Simulation summary

According to DFT-LDA, the (110) surface plane of CsKO (F-43m) (slab thickness = 11.7 Å) has a mean nearest-neighbour distance of 2.620 Å, an extent of the slab's atomic coordinates along the surface normal of 9.973 Å and a closest atom–atom distance of 2.545 Å.
At the PET-OMat-S+D3(BJ) (machine-learned potential) level, neutral H_{i} in ordered GaTe0.25Se0.75 (P3m1) (32-atom supercell, referenced to the pure elements) shows a formation energy of 0.81 eV.
At the HSE06+D3(BJ) level, the (110) surface plane of B1 LiCl (slab thickness = 7.2 Å) shows an E_vac − E_CBM of 1.37 eV.
According to DFT (PBE), the (11-20) surface plane of InGaPAs (R3m) (slab thickness = 8.3 Å) has an E_vac − E_CBM of 3.95 eV.